Calculated properties

Ti$_{3}$Mo$_{2}$In in P4/mmm, tetragonal by r²SCAN → g(E$_{F}$) 0.82 per eV per atom
Ca2LaNi2Pt7 in R-3m by r²SCAN → g(E$_{F}$) 0.50 per eV per atom